DFT results

With DFT-HSE06, we obtain for missing O atom with N added, near the boundary of amorphous SiO2 on amorphous InGaZnO4 (model 2) (1.2 Å into the amorphous InGaZnO4 from interface 1) (remark: one site in one model; the glass itself may hold the carrier; this method missed its lab check) a thermodynamic charge-state transition energy (+1/0) measured from the valence band top of amorphous InGaZnO4 of 2.05 eV.